| Compound | Space group | Theory | Strongest IR peak position [1/cm] | IR intensity of the strongest mode [km/mol per formula unit] | Total IR intensity per unit volume [km/mol per Å³] | Strength of the most intense infrared absorption line normalised to the summed strength of all lines [%] | ω_max(Γ) without LO-TO splitting [1/cm] |
|---|---|---|---|---|---|---|---|
| triclinic B2TeO6 | P-1, no. 2 | r²SCAN+D4 | 1254 | 3079 | 87.50 | 37 | 1254 |